DFT-r2SCAN predicts that Zn5Cu2Ca in Immm has an ε″ (interband, 3 eV) of 4.8 and an ε″ (interband, 5 eV) of 4.1.

DFT-r2SCAN predicts that InIrY in P-62m has an ε″ (interband, 0.5 eV) of 71, an ε″ (interband, 0.75 eV) of 69, an ε″ (interband, 1 eV) of 33, an ε″ (interband, 1.25 eV) of 28, an ε″ (interband, 1.5 eV) of 25 and an ε″ (interband, 2 eV) of 13.

DFT-r2SCAN predicts that InIr5Ca2Si2 in P4/mbm has an ε″ (interband, 3 eV) of 11 and an ε″ (interband, 5 eV) of 8.0.

DFT-r2SCAN predicts that Sn4Rh5Sr2 in Fmmm has an ε″ (interband, 0.5 eV) of 59, an ε″ (interband, 0.75 eV) of 52, an ε″ (interband, 1 eV) of 30, an ε″ (interband, 1.25 eV) of 18, an ε″ (interband, 1.5 eV) of 15 and an ε″ (interband, 2 eV) of 12.

DFT-r2SCAN predicts that RuScSi2 in Pnma has an ε″ (interband, 0.5 eV) of 30, an ε″ (interband, 0.75 eV) of 21, an ε″ (interband, 1 eV) of 21, an ε″ (interband, 1.25 eV) of 19, an ε″ (interband, 1.5 eV) of 16 and an ε″ (interband, 2 eV) of 20.

DFT-r2SCAN gives ordered Hf0.4Zr0.6 in C2/c an ε″ (interband, 0.5 eV) of 30, an ε″ (interband, 0.75 eV) of 52, an ε″ (interband, 1 eV) of 42, an ε″ (interband, 1.25 eV) of 33, an ε″ (interband, 1.5 eV) of 34 and an ε″ (interband, 2 eV) of 29.

DFT-r2SCAN gives Rh5NiHf6 in Immm an ε″ (interband, 3 eV) of 9.4 and an ε″ (interband, 5 eV) of 13.

DFT-r2SCAN gives Zr5N2 in C2/c an ε″ (interband, 0.5 eV) of 57, an ε″ (interband, 0.75 eV) of 46, an ε″ (interband, 1 eV) of 38, an ε″ (interband, 1.25 eV) of 31, an ε″ (interband, 1.5 eV) of 21 and an ε″ (interband, 2 eV) of 17.